Q: What does r²SCAN give for cubic CaY<sub>2</sub>O<sub>4</sub> (space group Fd-3m, cubic)?
A: The theoretical band gap is 4.80 eV.